Simulation summary

bare W(110), reaction Mo(NMe2)4 → Mo(NMe2)3* + NMe2* (Mo(NMe2)4 = tetrakis(dimethylamido)molybdenum) at a full inhibitor layer of butanethiol (bound by BuSH → C4H9S* + ½ H2; 6.1 per nm²), less one molecule per cell,, 1.48 nm² cell
functional: optB88-vdW//r2SCAN+rVV10
remark: not checked against measurements; from a constrained structure, not a true saddle; its electronic state is in doubt; the reference layer relaxed to a lower form
transition-state energy (relative to the separated reactants): 6.12 eV
activation barrier (from the adsorbed state): 6.92 eV
shift of the transition-state energy by the inhibitor (inhibited less uninhibited surface, each at its best site): 10.29 eV